When TlHCl4 in C2/c, no. 15 is calculated with HSE06, the calculated band gap is 3.43 eV.
We ran r2SCAN+rVV10 shifted to the HSE06 gap on C2H7N7 in Pnma, no. 62 and found that its refractive index at 589 nm (along a) is 1.71, its refractive index at 589 nm (along b) is 1.44 and its refractive index at 589 nm (along c) is 1.70.
When Rb3SmP2S8 in P2_1, no. 4 is calculated with r2SCAN+rVV10, the electron mass (along b) is 0.48 m_e, the electron mass (at 15° from the normal to the bc plane) is 1.6 m_e and the electron mass (at 15° from c) is 2.2 m_e.
We ran r2SCAN on CeRu2P2 in I4/mmm, no. 139 and found that its log moment slope with log volume is 3.01 and its hydrostatic bulk modulus is 127 GPa.
When Nb3Ru3Ir2 in Pmmm, no. 47 is calculated with r2SCAN, the mean interband ε2 from 800 to 2500 nm is 53.
We ran r2SCAN+rVV10 shifted to the HSE06 gap on AgCl2F2 in P4/mbm, no. 127 and found that its calculated onset above band gap is 0.36 eV, its onset of direct absorption at 10 per μm is 2.44 eV, its direct absorption at 589 nm is 0.00 per μm and its efficiency of an ideal solar cell 0.5 μm thick by direct absorption is 11.8 %.
When TiV5 in Cmmm, no. 65 is calculated with r2SCAN, the resistivity times mean free path along worst axis is 10.7 ×10⁻¹⁶ Ω m².
When LaGa2Bi in P4/mmm, no. 123 is calculated with r2SCAN+rVV10, the plasma frequency is 5.09 eV, the rms Fermi velocity is 8.44 ×10⁵ m/s, the resistivity times mean free path is 16.7 ×10⁻¹⁶ Ω m², the lowest plasma frequency is 4.97 eV, the highest plasma frequency is 5.31 eV and the resistivity times mean free path along best axis is 15.2 ×10⁻¹⁶ Ω m².
We ran r2SCAN on Pd2ZnAl2 in P4/mbm, no. 127 and found that its colour CIELAB (L*) is 83, its colour CIELAB (a*) is -3, its colour CIELAB (b*) is 0.00 and its colour CIELAB (C*) is 3.
We ran r2SCAN+rVV10 on K3AuSe13 in P2/c, no. 13 and found that its mean Bader basin volume (K) is 21.1 Å³, its mean Bader basin volume (Au) is 24.8 Å³ and its mean Bader basin volume (Se) is 30.8 Å³.
When Sc3CrPd12 in P4/mmm is calculated with r2SCAN (remark: metallic, and in good metals electrons carry most of the heat), the bulk over shear modulus is 2.75, the longitudinal sound speed is 4.93 km/s, the transverse sound speed is 2.44 km/s, the mean sound speed is 2.74 km/s, the Debye temperature is 327 K and the minimum lattice thermal conductivity is 0.88 W/(m K).
When ErCo12B6 in R-3m, no. 166 is calculated with r2SCAN, the shear modulus is 116 GPa, the Young's modulus is 295 GPa, the Poisson ratio is 0.27, the density is 8.46 g/cm³, the hydrostatic bulk modulus is 218 GPa and the universal anisotropy index is 0.29.